First-principles data

RPBE run on MoS2, 2D sheet finished: average in-plane Young's modulus of the sheet = 118.7 N/m
Stillinger-Weber (force field) run on WMoTe4, sheet finished: average in-plane Young's modulus of the sheet = 82.14 N/m
PET-OMat-S+D3(BJ) (machine-learned potential) run on ordered GaSe0.5S0.5, 2D sheet finished: average in-plane Young's modulus of the sheet = 72.09 N/m
r2SCAN run on TiSeTe, 2D sheet finished: average in-plane Young's modulus of the sheet = 65.41 N/m
r2SCAN run on P, 2D sheet finished: average in-plane Young's modulus of the sheet = 61.85 N/m, maximum zone-centre vibrational frequency of the computational cell = 477.8 1/cm
PBE run on ZnSnS2, 2D sheet finished: average in-plane Young's modulus of the sheet = 56.43 N/m
r2SCAN run on CdCl2, 2D sheet finished: average in-plane Young's modulus of the sheet = 28.03 N/m
MACE-MPA-0 (machine-learned potential) run on SnGeS2Se2, 2D sheet finished: average in-plane Young's modulus of the sheet = 57.85 N/m